Within r2SCAN+rVV10, a freestanding ZrO2 membrane with (001) faces and 12 cation layers, derived from the polar oIII polymorph (Pca2_1) (P ∥ c, 1×2 cell, 1 O²⁻ moved (P− face → P+ face) per 53 Å²) (remark: not checked against measurements) is found to have a bulk-referenced out-of-plane strain between cation planes 7 and 8 (labeled from the face with positive bound polarization charge) of -0.1 %, a bulk-referenced out-of-plane strain between cation planes 8 and 9 (labeled from the face with positive bound polarization charge) of -0.1 %, a bulk-referenced out-of-plane strain between cation planes 9 and 10 (labeled from the face with positive bound polarization charge) of -0.1 %, a bulk-referenced out-of-plane strain between cation planes 10 and 11 (labeled from the face with positive bound polarization charge) of 0.6 % and a bulk-referenced out-of-plane strain between cation planes 11 and 12 (labeled from the face with positive bound polarization charge) of 1.1 %. Within PBEsol on rescaled r2SCAN geometries, a freestanding 0.16 nm thick membrane with (100) surface orientation, made of cubic Mo (Im-3m, no. 229) (thickness of 1 atomic plane) (remark: not checked against measurements; the relaxation wasn't fully converged) is found to have an energy per atom relative to the bulk crystal at 0 K of 5.366 eV atom⁻¹ and a surface excess energy based on nominal area at 0 K of 4.39 J m-2.